Computed values

Q: What does r2SCAN+D4 give for Bi4As2Se3 (P-3m1)?
A: The density is 8.01 g/cm³ and the energy above competing phases is 31 meV/atom.

Task: estimate the r2SCAN+rVV10 result for ReTi2 (P-3m1).
Answer: density 10.09 g/cm³, energy above competing phases 2 meV/atom, cohesive energy 6.28 eV/atom and states at Fermi level 0.84 per eV per atom

Task: estimate the r2SCAN+rVV10 result for Nb2Cu3O8 (P-1).
Answer: density 5.69 g/cm³, energy above competing phases 31 meV/atom and cohesive energy 5.67 eV/atom

Q: What does r2SCAN+rVV10 give for NiCeSb2 (P4/nmm)?
A: The density is 7.91 g/cm³, the energy above competing phases is 21 meV/atom, the cohesive energy is 4.52 eV/atom and the states at Fermi level is 0.85 per eV per atom.